compound  space group  case  theory  result
CrSbP2O8  P21/m  (10-1)-oriented surface, O-terminated, with 2 O beneath  r2SCAN+U  occupied surface-state level above the bulk VBM 0.26 eV; lowest empty surface level below the bottom of the conduction band 0.28 eV; isotropic surface stress f (tensile positive) 1.4 N/m
CaBiO5P  P-1  (010)-oriented surface, O-terminated, with P beneath  r2SCAN meta-GGA  occupied surface-state level above the bulk VBM 0.23 eV; lowest empty surface level below the bottom of the conduction band 0.51 eV; isotropic surface stress f (tensile positive) 1.6 N/m
chalcopyrite CuGaS2  I-42d  (102) surface, ending in CuGaS2 over CuGaS2  r2SCAN meta-GGA  occupied surface-state level above the bulk VBM 0.17 eV; isotropic surface stress f (tensile positive) 0.3 N/m
MnPSe3  R-3  (01-12) surface, ending in P over 2 Se  r2SCAN+rVV10  occupied surface-state level above the bulk VBM 0.17 eV; lowest empty surface level below the bottom of the conduction band 0.80 eV; isotropic surface stress f (tensile positive) 0.5 N/m